First-principles data

Task: estimate the r2SCAN+rVV10 result for a free-standing (110) film of 7 cation layers cut from monoclinic (P21/c) HfO2 (bare) (remark: not checked against measurements; the k-mesh can miss a band edge).
Answer: ionisation energy on the higher-vacuum-level side 5.73 eV, ionisation energy I measured to the lower of the slab's two vacuum levels 5.67 eV, electron affinity referenced to the higher of the slab's two vacuum levels 1.82 eV, depth of the conduction band minimum below the lower of the two surface vacuum levels 1.76 eV and computed bandgap energy (counting any surface states) 3.90 eV

Q: What does one-shot HSE06 on r2SCAN+rVV10 orbitals and geometries give for a slab model of the orthorhombic Pca21 Hf0.5Zr0.5O2 (111) surface (free-standing, 3 cation layers) (polar axis c, Hf and Zr in alternate planes, in-plane lattice relaxed, with areas as cut, bare) (remark: not checked against measurements; the k-mesh can miss a band edge)?
A: The ionisation energy of the positively polarised face is 7.03 eV, the ionization potential (IP) of the negative polar face is 8.23 eV, the depth of the conduction band minimum below the vacuum level of the positive polar face is 2.04 eV, the electron affinity χ of the negatively poled surface is 3.24 eV and the computed bandgap energy (counting any surface states) is 4.99 eV.

Task: estimate the HSE06 on r2SCAN+rVV10 geometries result for an m-ZrO2 (100) slab in vacuum (P21/c, 6 cation layers) (28 Å² surface cell, 4 H2O added to each of the top and bottom faces) (remark: this method missed its lab check; some molecules are loosely bound and turn easily; sensitive to the arrangement of H; the k-mesh can miss a band edge).
Answer: depth of the bulk valence band maximum below the higher of the two surface vacuum levels 8.58 eV and ionisation energy I from bulk Ev at the face with lower E_vac 8.49 eV